DFT results

LaRh5 (space group P6/mmm) was studied in DFT (r2SCAN), where its density equals 10.48 g/cm^3, its cohesion energy equals 5.52 eV per atom and its DOS(EF) equals 1.15 per eV per atom.